DFT results

Compound; Symmetry; Method; Result
alpha-beryllium diiodide; Ibam, No. 72; r²SCAN+rVV10; "I quadrupolar coupling constant C_Q (absolute value) 588 MHz; highest NQR transition frequency for I 176 MHz"
C10H12CuN6S2; P21/c, No. 14; r²SCAN+rVV10; theoretical E_gap 1.55 eV
Ta14NbRu; Cmmm, No. 65; r²SCAN; "plasma frequency 5.60 eV; Fermi velocity v_F (rms) 4.50 ×10⁵ m/s; ρ·λ 7.63 ×10⁻¹⁶ Ω m²; minimum unscreened plasma frequency 4.31 eV; largest principal plasma frequency 7.01 eV; electrical resistivity times electron mean free path (ρ·λ) for transport along the best axis 4.97 ×10⁻¹⁶ Ω m²"
LuCm(PO4)2; I-4m2, No. 119; r²SCAN; Cm magnetic moment 6.43 μ_B
Li2BaGeTeS3; Cm; r²SCAN+rVV10; "nearest-neighbour bond length d(Ge–S) 2.22 Å; nearest-neighbour bond length d(Li–S) 2.43 Å; nearest-neighbour bond length d(Ge–Te) 2.56 Å; nearest-neighbour bond length d(Ba–S) 3.19 Å"
Sc3MnPd12; P4/mmm, No. 123; r²SCAN; density of states at the Fermi level 0.71 per eV per atom
YbPt(CO3)2; P-1, No. 2; r²SCAN; "size of the spin moment per ytterbium atom with spin-orbit interaction included 0.22 μ_B; size of the spin moment per platinum atom with spin-orbit interaction included 0.17 μ_B; total m_s (with SOC) 0.09 μB per formula unit"
Nb4GaSb2; I4/mcm, No. 140; r²SCAN; enthalpy of formation -0.40 eV/atom
Ag2Au4Zn5; P2/m, No. 10; r²SCAN; "nearest-neighbour Zn–Zn distance 2.56 Å; nearest-neighbour bond length d(Au–Zn) 2.63 Å; nearest-neighbour bond length d(Ag–Zn) 2.65 Å"
Sc2CoGe2; C2/m; r²SCAN; "4p orbital population per Ge atom (occupied states) 3.2; Ge 4p-band center vs. E_F (occupied states) -3.19 eV"
Y3RhGa5; P-62m; r²SCAN; "shear modulus μ 63.5 GPa; modulus of elasticity 155 GPa; negative ratio of transverse to axial strain 0.22; D_calc 6.75 g/cm³; bulk modulus under hydrostatic loading 93.2 GPa; A^U 0.23"
Hf3PdCu2Al3; P-62m, No. 189; r²SCAN; "plasma frequency 2.90 eV; Fermi velocity v_F (rms) 3.82 ×10⁵ m/s; ρ·λ 23.5 ×10⁻¹⁶ Ω m²; minimum unscreened plasma frequency 2.03 eV; largest principal plasma frequency 4.12 eV; electrical resistivity times electron mean free path (ρ·λ) for transport along the best axis 12.6 ×10⁻¹⁶ Ω m²"